Calculated properties

With r2SCAN+rVV10, against HSE06's band edges, we obtain for a Ge dopant on an As site (Ge_As) in AsS6Sb3 (No. 26) a trap depth of the deepest defect level, relative to the nearest band edge of 0.67 eV, a donor level below the CBM of 0.77 eV, an acceptor ionization energy ΔEA from the valence band edge of 0.67 eV, a classical barrier for nonradiative carrier capture of 0.01 eV and an acceptor-related emission peak energy of 0.16 eV.
With r2SCAN, against HSE06's band edges, we obtain for interstitial Co in SnWO4 (Pnna) a trap depth of the deepest defect level, relative to the nearest band edge of 0.86 eV.
With a hydrogen-like model (on r2SCAN+rVV10's band mass), we obtain for a H interstitial defect (H_i) in In4Te3 (No. 58) (remark: a hydrogen-like estimate) a trap depth of the deepest defect level, relative to the nearest band edge of 0.00 eV and a donor level below the CBM of 0.00 eV.
With r2SCAN, against HSE06's band edges, we obtain for a Be-on-Si antisite (Be_Si) in AsBePSi (No. 9) a trap depth of the deepest defect level, relative to the nearest band edge of 0.36 eV.
Calculations on a N dopant on an O site (N_O) in Cu2MoO4 (No. 70) with r2SCAN, against HSE06's band edges yield a trap depth of the deepest defect level, relative to the nearest band edge of 0.93 eV and a dopant acceptor level above the VBM of 0.93 eV.
With r2SCAN, against HSE06's band edges, we obtain for an Al interstitial defect (Al_i) in Lu2Mo4O15 (No. 14) a trap depth of the deepest defect level, relative to the nearest band edge of 1.60 eV.
With r2SCAN+rVV10, against HSE06's band edges, we obtain for W on Sb's site in Sb2Se2S (R-3m) a trap depth of the deepest defect level, relative to the nearest band edge of 0.15 eV.
Calculations on a P dopant on a Bi site (P_Bi) in Bi2O2S (No. 58) with r2SCAN, against HSE06's band edges yield a trap depth of the deepest defect level, relative to the nearest band edge of 0.40 eV.
With r2SCAN+rVV10, against HSE06's band edges, we obtain for a H interstitial defect (H_i) in cristobalite-like GeSe2 (No. 122) a trap depth of the deepest defect level, relative to the nearest band edge of 0.94 eV, a donor level below the CBM of 0.94 eV, an acceptor ionization energy ΔEA from the valence band edge of 1.43 eV and a H⁺ interstitial formation energy at the valence band edge of 0.34 eV.
With a hydrogen-like model (on r2SCAN+rVV10's band mass), we obtain for a H interstitial defect (H_i) in Ag4F5Na (No. 87) (remark: a hydrogen-like estimate) a trap depth of the deepest defect level, relative to the nearest band edge of 0.08 eV and a donor level below the CBM of 0.08 eV.
Calculations on Ta on W's site in W3MoSe8 (P-6m2) with r2SCAN+rVV10, against HSE06's band edges yield a trap depth of the deepest defect level, relative to the nearest band edge of 0.26 eV, an acceptor ionization energy ΔEA from the valence band edge of 0.26 eV, a classical barrier for nonradiative carrier capture of 33.65 eV and an acceptor-related emission peak energy of 1.16 eV.
Calculations on a Mg interstitial defect (Mg_i) in Bi12O20Sn (No. 197) with r2SCAN, against HSE06's band edges yield a trap depth of the deepest defect level, relative to the nearest band edge of 0.41 eV.
Calculations on Li on Mg's site in Mg2Cd2TeSe3 (C2) with r2SCAN+rVV10, against HSE06's band edges yield a trap depth of the deepest defect level, relative to the nearest band edge of 0.68 eV, an acceptor ionization energy ΔEA from the valence band edge of 0.68 eV, a classical barrier for nonradiative carrier capture of 0.80 eV and an acceptor-related emission peak energy of 1.23 eV.
Calculations on interstitial Cu in SnGe2O6 (C2/c) with r2SCAN, against HSE06's band edges yield a trap depth of the deepest defect level, relative to the nearest band edge of 1.70 eV.
With a hydrogen-like model (on r2SCAN+rVV10's band mass), we obtain for interstitial Mg in La3Cu3Bi4 (I-43d) (remark: a hydrogen-like estimate) a trap depth of the deepest defect level, relative to the nearest band edge of 0.02 eV.
With a hydrogen-like model (on r2SCAN+rVV10's band mass), we obtain for a H interstitial defect (H_i) in Cd2Hg2Se5Zn (No. 119) (remark: a hydrogen-like estimate) a trap depth of the deepest defect level, relative to the nearest band edge of 0.00 eV and a donor level below the CBM of 0.00 eV.
With r2SCAN+rVV10, against HSE06's band edges, we obtain for a Nb dopant on a Cu site (Nb_Cu) in CdCu2GeSeTe3 (No. 8) a trap depth of the deepest defect level, relative to the nearest band edge of 0.30 eV, a defect PL peak position of 0.26 eV and a classical barrier for nonradiative carrier capture of 0.18 eV.
Calculations on a C interstitial defect (C_i) in wolframite-type MgMoO4 (No. 13) with r2SCAN, against HSE06's band edges yield a trap depth of the deepest defect level, relative to the nearest band edge of 1.87 eV.
Calculations on a B dopant on a Si site (B_Si) in wurtzite CSi with a hydrogen-like model (on r2SCAN's band mass) (remark: a hydrogen-like estimate) yield a trap depth of the deepest defect level, relative to the nearest band edge of 0.16 eV and a boron acceptor depth relative to the valence band edge of 0.16 eV.
With a hydrogen-like model (on r2SCAN's band mass), we obtain for Sn on Sb's site in Ag3SbS4 (Pmn21) (remark: a hydrogen-like estimate) a trap depth of the deepest defect level, relative to the nearest band edge of 0.09 eV and a dopant acceptor level above the VBM of 0.09 eV.
With r2SCAN, against HSE06's band edges, we obtain for a Cr dopant on a Th site (Cr_Th) in Se5Th2 (No. 60) a trap depth of the deepest defect level, relative to the nearest band edge of 0.52 eV.
With r2SCAN+rVV10, against HSE06's band edges, we obtain for a H interstitial defect (H_i) in As3SbTe6 (No. 11) a trap depth of the deepest defect level, relative to the nearest band edge of 0.28 eV, a donor level below the CBM of 0.38 eV, an acceptor ionization energy ΔEA from the valence band edge of 0.28 eV and a H⁺ interstitial formation energy at the valence band edge of 1.02 eV.
With a hydrogen-like model (on r2SCAN's band mass), we obtain for a Na dopant on a Hg site (Na_Hg) in Hg4MgTe5 (No. 119) (remark: a hydrogen-like estimate) a trap depth of the deepest defect level, relative to the nearest band edge of 0.01 eV and a dopant acceptor level above the VBM of 0.01 eV.
Calculations on a Se interstitial defect (Se_i) in GeO8Sn3 (No. 71) with r2SCAN, against HSE06's band edges yield a trap depth of the deepest defect level, relative to the nearest band edge of 1.13 eV.
Calculations on a Sn monovacancy (V_Sn) in thoreaulite (O6SnTa2) with r2SCAN, against HSE06's band edges yield a trap depth of the deepest defect level, relative to the nearest band edge of 0.70 eV.
With r2SCAN, against HSE06's band edges, we obtain for a Fe interstitial defect (Fe_i) in Ga2O5Zn2 (No. 160) a trap depth of the deepest defect level, relative to the nearest band edge of 1.33 eV.
Calculations on interstitial Al in CuGa3As2Te2 (P-4m2) with r2SCAN+rVV10, against HSE06's band edges yield a trap depth of the deepest defect level, relative to the nearest band edge of 0.34 eV.
With r2SCAN+rVV10, against HSE06's band edges, we obtain for a Li dopant on a Mg site (Li_Mg) in MgTe2Zn (No. 115) a trap depth of the deepest defect level, relative to the nearest band edge of 0.33 eV and an acceptor ionization energy ΔEA from the valence band edge of 0.33 eV.
Calculations on a Ge dopant on an As site (Ge_As) in AlAs8Ga7 (No. 216) with a hydrogen-like model (on r2SCAN's band mass) (remark: a hydrogen-like estimate) yield a trap depth of the deepest defect level, relative to the nearest band edge of 0.04 eV and a dopant acceptor level above the VBM of 0.04 eV.
With r2SCAN, against HSE06's band edges, we obtain for a K dopant on a Sm site (K_Sm) in MgO6PdSm2 (No. 14) (remark: 4f levels left out) a trap depth of the deepest defect level, relative to the nearest band edge of 0.85 eV.
Calculations on an Al dopant on a Sn site (Al_Sn) in As4MgSn2Zn (No. 82) with a hydrogen-like model (on r2SCAN+rVV10's band mass) (remark: a hydrogen-like estimate) yield a trap depth of the deepest defect level, relative to the nearest band edge of 0.02 eV and an aluminum acceptor depth relative to the valence band edge of 0.02 eV.
Calculations on a Ga dopant on a Ge site (Ga_Ge) in orthorhombic GeS with r2SCAN+rVV10, against HSE06's band edges yield a trap depth of the deepest defect level, relative to the nearest band edge of 0.60 eV, a donor level below the CBM of 1.30 eV, an acceptor ionization energy ΔEA from the valence band edge of 0.60 eV, a classical barrier for nonradiative carrier capture of 0.58 eV and an acceptor-related emission peak energy of 0.81 eV.